Q: What does r²SCAN give for TiNiP in #189?
A: The electric field gradient V_zz at Ti is -1.94 ×10²¹ V/m², the titanium electric field gradient (EFG) asymmetry parameter is 0.02, the Ti quadrupolar coupling magnitude is 11.6 MHz, the position of the highest-frequency peak in the titanium NQR spectrum is 2.48 MHz, the electric field gradient V_zz at Ni is 1.06 ×10²¹ V/m² and the nickel electric field gradient (EFG) asymmetry parameter is 0.19.